First-principles data

bare Mo(110), Cl atom (bonded to 3 Mo of the surface; one of 3 alike) of reacted Si(nPr)Cl3 (split into C3H7Si (on Mo) and 3 × Cl (on Mo)), coverage 0.89 per nm² by RPBE ΔSCF on r2SCAN+rVV10 geometries (remark: its lab check passed, but had no case like this; other products may be lower) -> Cl 2p3/2 BE (vs. EF, one-point calibration to experiment) 199.30 eV
gas-phase reaction SbFCl2 → SbCl2 + F by a collision-limit estimate on CCSD(T)//PBE0-D3(BJ) (remark: not checked against measurements) -> log10 of an upper bound on the high-pressure rate constant in s⁻¹ at 200 °C -32.3, log10 of an upper bound on the high-pressure rate constant in s⁻¹ at 300 °C -23.7, log10 of an upper bound on the high-pressure rate constant in s⁻¹ at 400 °C -17.7
solid Cu(C7H11N2)(C5H12Si) (C7H11N2 has SMILES CC([NH-])=CC1=NCCC1, C5H12Si has SMILES C=C[Si](C)(C)C), molecular crystal in the P21/c structure, primitive cell of 4 formula units by PBE0-D4//rev-vdW-DF2 (remark: the same calculation in rev-vdW-DF2 missed its lab check on differences between like compounds) -> static energy of sublimation ΔE_sub, phonons and molecular vibrations excluded 105.1 kJ mol⁻¹, enthalpy of sublimation at 298 K 100.3 kJ mol⁻¹, ΔE_disp (D4 part of the static sublimation energy) 118.7 kJ mol⁻¹
wurtzite GaN co-doped with Zn (16.7% of cation sites) and Ti (16.7% of cation sites), (0001) film, equibiaxial strain 0%, one SQS realization, cell contents Ga32Zn8Ti8N48 by r2SCAN+rVV10 -> effective CN of N 3.9, average bond length lav of N 1.952 Å